Calculations on NbWSe4 (P-6m2) (+1.2% biaxial strain in the (0001) plane) with GFN1-xTB (tight binding) yield a near-Fermi-level density of states (DOS, window half-width ≈ 0.2 eV) of 0.792 states/eV per atom, an energy difference ΔE with respect to the unstrained lattice of 2.608 meV per atom and an avg. in-plane stress (+ = tension) of 1.800 GPa.
With r2SCAN, we obtain for Ni2GeSi (P21/m) (-0.8% biaxial strain in the (100) plane) a near-Fermi-level density of states (DOS, window half-width ≈ 0.2 eV) of 0.270 states/eV per atom.
Calculations on AuInO (Cmme) with LAK yield a near-Fermi-level density of states (DOS, window half-width ≈ 0.2 eV) of 0.060 states/eV per atom.
With AM05, we obtain for α-MoSi2 (I4/mmm) (-1% biaxial strain in the (110) plane) a near-Fermi-level density of states (DOS, window half-width ≈ 0.2 eV) of 0.084 states/eV per atom.
With PBEsol, we obtain for Ni₃Y₂AsCl (R3m) (cell parameters taken from Y₂Ni₃PCl) a near-Fermi-level density of states (DOS, window half-width ≈ 0.2 eV) of 0.525 states/eV per atom.
With PBEsol, we obtain for beta-ZnNi (Pm3̄m) a near-Fermi-level density of states (DOS, window half-width ≈ 0.2 eV) of 0.582 states/eV per atom, a mean Fermi velocity ⟨v_F⟩ of 4.773 10⁵ m/s, a single-crystal elastic constant C11 of 163.5 GPa, a single-crystal elastic constant C12 of 175.2 GPa and a single-crystal elastic constant C44 of 122.7 GPa.
With rev-vdW-DF2, we obtain for Hf₂Pd (Fm3̄m) (cell parameters taken from PdAl₂) a near-Fermi-level density of states (DOS, window half-width ≈ 0.2 eV) of 1.159 states/eV per atom and a mean Fermi velocity ⟨v_F⟩ of 4.171 10⁵ m/s.
With PBE+D3(BJ), we obtain for In₂ScP₂As (P6̄m2) (at 3 GPa) a near-Fermi-level density of states (DOS, window half-width ≈ 0.2 eV) of 0.180 states/eV per atom.
With r2SCAN, we obtain for TiNbMo2 (Imm2) (+1.6% uniaxial strain along [100], other dimensions held) a near-Fermi-level density of states (DOS, window half-width ≈ 0.2 eV) of 0.848 states/eV per atom, a mean Fermi velocity ⟨v_F⟩ of 4.170 10⁵ m/s, an energy difference ΔE with respect to the unstrained lattice of 3.630 meV per atom and a uniaxial stress (+ tensile, − compressive) of 4.950 GPa.
With PBE, we obtain for HfNbCN (R3m) (+1.5% biaxial strain in the (0001) plane) a near-Fermi-level density of states (DOS, window half-width ≈ 0.2 eV) of 0.337 states/eV per atom and a mean Fermi velocity ⟨v_F⟩ of 6.637 10⁵ m/s.
With LDA, we obtain for nickel a near-Fermi-level density of states (DOS, window half-width ≈ 0.2 eV) of 1.669 states/eV per atom, a mean Fermi velocity ⟨v_F⟩ of 2.821 10⁵ m/s, a spin polarization near E_F of -77.28 %, a VRH shear modulus G of 110.9 GPa, a Hill-averaged Young's modulus of 290.3 GPa and a single-crystal elastic constant C11 of 342.5 GPa. Experimentally, it has a shear modulus of 78 GPa (approximate value), a Young's modulus of 210 GPa (approximate) and a C11 of 250 GPa (single crystal, 298 K, demagnetised).
Calculations on SnCuMg (F4̄3m) with PBE yield a near-Fermi-level density of states (DOS, window half-width ≈ 0.2 eV) of 0.349 states/eV per atom, a mean Fermi velocity ⟨v_F⟩ of 9.880 10⁵ m/s, a VRH shear modulus G of 34.77 GPa, a Hill-averaged Young's modulus of 88.22 GPa, a single-crystal elastic constant C11 of 107.0 GPa and a single-crystal elastic constant C12 of 41.81 GPa.
Calculations on Hf₄CN₃ (Pm3̄m) (under biaxial strain of +0.5% in the (001) plane) with LDA yield a near-Fermi-level density of states (DOS, window half-width ≈ 0.2 eV) of 0.274 states/eV per atom.
With PBE, we obtain for Bi₂GaTl (P3m1) a near-Fermi-level density of states (DOS, window half-width ≈ 0.2 eV) of 0.220 states/eV per atom.
Calculations on molybdenum with PBE yield a near-Fermi-level density of states (DOS, window half-width ≈ 0.2 eV) of 0.639 states/eV per atom and a mean Fermi velocity ⟨v_F⟩ of 7.783 10⁵ m/s.
With PBEsol, we obtain for TiAgRb₂F₆ (Fm3̄m) (remark: doubtful: the average over energy may be far from the value at the Fermi level itself, and can even change the other way) a near-Fermi-level density of states (DOS, window half-width ≈ 0.2 eV) of 0.772 states/eV per atom.
Calculations on Ga₂IrMn (P4/mmm) with PBE yield a near-Fermi-level density of states (DOS, window half-width ≈ 0.2 eV) of 0.374 states/eV per atom, a mean Fermi velocity ⟨v_F⟩ of 5.652 10⁵ m/s, a spin polarization near E_F of -11.23 % and a highest spin magnetic moment among all atomic sites of 2.399 μ_B.
Calculations on CrTi₄N₅ (I4/m) with r2SCAN yield a near-Fermi-level density of states (DOS, window half-width ≈ 0.2 eV) of 0.436 states/eV per atom, a spin polarization near E_F of 9.52 % and a highest spin magnetic moment among all atomic sites of 2.608 μ_B.
Calculations on Heusler LiPd2Ge (Fm-3m) with PBE yield a near-Fermi-level density of states (DOS, window half-width ≈ 0.2 eV) of 0.457 states/eV per atom and a mean Fermi velocity ⟨v_F⟩ of 7.048 10⁵ m/s.
With PBEsol, we obtain for InAgAuPd (F4̄3m) a near-Fermi-level density of states (DOS, window half-width ≈ 0.2 eV) of 0.314 states/eV per atom and a mean Fermi velocity ⟨v_F⟩ of 11.74 10⁵ m/s.
With LDA, we obtain for CuSn₂CdO₄ (P4mm) (at 1 GPa) (remark: doubtful) a near-Fermi-level density of states (DOS, window half-width ≈ 0.2 eV) of 0.123 states/eV per atom.
Calculations on Cu3Au-type Pt₃Sc with vdW-DF-C09 yield a near-Fermi-level density of states (DOS, window half-width ≈ 0.2 eV) of 0.670 states/eV per atom and a mean Fermi velocity ⟨v_F⟩ of 3.998 10⁵ m/s.
With PBEsol, we obtain for NiPdPt₂Ge₄ (Pm) a near-Fermi-level density of states (DOS, window half-width ≈ 0.2 eV) of 0.313 states/eV per atom.
Calculations on Ta₂SiGe (Pmmm) (at 6 GPa) with PBE+SOC yield a near-Fermi-level density of states (DOS, window half-width ≈ 0.2 eV) of 0.426 states/eV per atom and a mean Fermi velocity ⟨v_F⟩ of 7.619 10⁵ m/s.
With PBE, we obtain for ScLuMg₆ (P6̄m2) a near-Fermi-level density of states (DOS, window half-width ≈ 0.2 eV) of 0.866 states/eV per atom.
Calculations on RhPtCuAl (F-43m) (at 6 GPa) with r2SCAN yield a near-Fermi-level density of states (DOS, window half-width ≈ 0.2 eV) of 0.574 states/eV per atom and a mean Fermi velocity ⟨v_F⟩ of 4.583 10⁵ m/s.
With PBE, we obtain for Cu2NiAl (Fm-3m) (at 6 GPa) a near-Fermi-level density of states (DOS, window half-width ≈ 0.2 eV) of 0.392 states/eV per atom and a mean Fermi velocity ⟨v_F⟩ of 8.204 10⁵ m/s.
With PBE, we obtain for HfTiN2 (P4/mmm) a near-Fermi-level density of states (DOS, window half-width ≈ 0.2 eV) of 0.405 states/eV per atom and a mean Fermi velocity ⟨v_F⟩ of 7.399 10⁵ m/s.
Calculations on Pd2GeSi (Pmc21) (+2% uniaxial strain along [001]) with PBEsol yield a near-Fermi-level density of states (DOS, window half-width ≈ 0.2 eV) of 0.253 states/eV per atom, an energy difference ΔE with respect to the unstrained lattice of 2.127 meV per atom and a uniaxial stress (+ tensile, − compressive) of 1.742 GPa.
Calculations on CrMoC₂ (P3̄m1) (cell parameters taken from MoVC₂) with PBEsol yield a near-Fermi-level density of states (DOS, window half-width ≈ 0.2 eV) of 0.486 states/eV per atom, a mean Fermi velocity ⟨v_F⟩ of 2.847 10⁵ m/s, a Drude ħω_p (rms average over x, y and z) of 3.838 eV, a ħω_p,ab of 3.841 eV, an intraband plasma frequency ω_p (E ∥ c) of 3.833 eV and a mean ρ_0 × λ over crystal directions of 11.66 10⁻¹⁶ Ω m².
Calculations on AlInNSb (Pmm2) with PBEsol yield a near-Fermi-level density of states (DOS, window half-width ≈ 0.2 eV) of 0.306 states/eV per atom.
With PBEsol, we obtain for AuInP₂ (P4̄m2) a near-Fermi-level density of states (DOS, window half-width ≈ 0.2 eV) of 0.234 states/eV per atom and a mean Fermi velocity ⟨v_F⟩ of 6.145 10⁵ m/s.